Calculated properties

optB88-vdW predicts that the rubidium lithium lead oxide Rb$_2$Li$_2$PbO$_4$ [C2/m, #12] has a mean electron mass of 0.43 electron masses.

HISS gives the titanium gallium silicide TiGaSi [Cmcm, #63] a density of states within about 0.2 eV of the Fermi level of 0.303 states/eV per atom.

mBEEF gives zinc-blende ZnSe [F$\bar{4}$3m, #216] (uniaxial strain ε = +1.5% along [110]) an energy relative to the unstrained cell of -0.457 meV/atom and a uniaxial stress, positive in tension of 1.010 GPa.

DFT (r2SCAN) gives CsRbMg$_3$SiAs$_4$ [P2, #3] (under +1.5% shear between [010] and [100]) a lowest optical phonon at the zone centre (negative if imaginary) of 42.07 cm⁻¹, a mean electronic relative permittivity of 6.262 and a long-wavelength refractive index (mean over directions) of 2.502.

DFT (r2SCAN) gives FrRbSeS$_3$ [Cm, #8] (remark: doubtful: it relaxed to a cell whose proportions differ from the given one's by over 8%) a density of states within about 0.4 eV of the Fermi level of 0.572 states/eV per atom and a highest zone-centre vibration of the computed cell of 556.7 cm⁻¹.

r2SCAN+D3(BJ) gives InGa$_3$Te$_3$S [P3m1, #156] (ε$_{biax}$ = -1% in the (0001) plane) (remark: without LO-TO splitting) a top optical phonon of 294 cm⁻¹.

DFT (r2SCAN) gives Cu$_2$BiAlOSe$_3$ [P1, #1] a computed band gap of 0.54 eV.

SOGGA11 gives Hg$_3$MgSSe$_3$ [Pm, #6] a mean electron mass of 0.10 electron masses.

DFT (PBEsol) predicts that Y$_2$NBr$_3$ [C2/m, #12] has a volume of 26.0 Å³ per atom.

hybrid DFT (HSE06) predicts that CuBC$_4$N$_4$ [P$\bar{4}$3m, #215] has a computed smallest direct gap of 5.008 eV.

SevenNet-0 (machine-learned potential) gives AuBe5-type HfNi$_5$ an energy of formation of -0.36 eV per atom.

SevenNet-0 (machine-learned potential) gives CaLa2Hg3 [P4/mmm] a volume of 29.3 Å³ per atom.